DFT results

According to HSE, monoclinic CsRbH4N2 (Pm, no. 6) (biaxially strained by +1.5% in the (001) plane) has a computed band-gap energy of 3.3 eV.
According to GGA-PBEsol, tetragonal Cd5S3Te2 (I-4m2, no. 119) (remark: without LO-TO splitting) has a highest Γ-point phonon frequency of 266 cm-1.